First-principles data

According to rVV10, an atomically thin sheet of ReTa2S5Se (#8) (N = 2 layers) (remark: doubtful) has a work function Φ of 6.0 eV. At the r²SCAN level, Co on the vanadium site (Co_{V}) in L10 RhV (sublattice concentration 1/16) (remark: doubtful: the cells may be in different spin or electronic states, so their differences needn't come from the stated change) shows a substitution energy E_sub of 0.4 eV. At the LDA level, N on the O site (N_{O}) in lanthanum yttrium oxide (LaYO3) (#191) (sublattice concentration 1/18) (remark: doubtful: differences from other cells or methods may come from unequal k-meshes, smearings or other settings) shows a highest spin moment of any atom of 0.867 μ_B. At the HSE12 level, a GaMgAs(001) slab (#5) (film 15.0 angstroms in thickness) shows a near-Fermi-level density of states (DOS, window half-width ≈ 0.2 eV) of 0.035 states/eV per atom.